Simulation summary

PET-MAD-S 1.6+D3(BJ) (machine-learned potential) predicts that hexagonal ordered InSe0.5S0.5 [P-6m2, no. 187] (+3% equibiaxial strain in (0001)) has a strain energy of 12.88 meV/atom and an average in-plane stress (σ_xx + σ_yy)/2 (tensile > 0) of 2.333 GPa.
PBEsol gives CdHgPBr [Pmm2] (+1% uniaxial strain along [010]) a strain energy of 0.743 meV/atom and an applied uniaxial stress (σ > 0 for tension) of 0.864 GPa.